r²SCAN on r²SCAN+rVV10 geometries run on hydroxylated monoclinic HfO2 (-111) facet with 2.3 terminal OH and 2.3 μ-OH groups per nm², Ta atom (bonded to 5 F, and to 2 O of the surface) of intact adsorbed TaF5, 0.76 nm⁻² coverage (remark: partly dissociated, with a bond stretched by over 18%; a bond of the surface opens) finished: ground-state partial charge on Ta from Bader analysis = 3.09 e, final-state Bader charge of Ta, including the core-hole charge = 3.01 e, core-hole-induced increase in the adsorbate's Bader electron count (overestimates CT) = 0.55
RPBE run on isolated Au adatom on Cu(100) under 3% biaxial compressive strain (remark: not checked against measurements) finished: adatom migration barrier for hopping in the most favourable direction = 0.420 eV, surface exchange barrier = 0.948 eV
rev-vdW-DF2 run on α-cristobalite SiO2(101) slab bearing 4.9 single silanols (≡Si-OH) per square nanometer of surface, band of the symmetric C-H stretch of CH3 bonded to Hf (one mode per cell) at the reacting site after the step O-H* + HfCp2Me2 → O-Hf(C5H5)2Me* + CH4, computational cell 1.6 nm² in area (remark: such values missed their lab check in r2SCAN+rVV10; the product may have lower forms) finished: ν̃_harm = 2897 cm^-1
r²SCAN run on Si2CN4 in #41, Ni(Si) (remark: this charge state isn't settled) finished: Bader charge of the Ni atom in charge state +2 = 1.32 e, Bader charge of the Ni atom in charge state +1 = 1.33 e, Bader charge of the Ni atom in charge state 0 = 1.34 e